Formula & Symmetry & System & Theory & Remark & Surface energy [J/m²] \\
\hline
TiVGe(001) surface & I4/mmm & 13.8 Å thick film & r²SCAN & - & 1.7 \\
Pt8Ge(100) surface & I4/mmm & 8.3 Å thick film & r²SCAN+SOC & doubtful: it includes the strain energy of another functional's geometry & 1.6 \\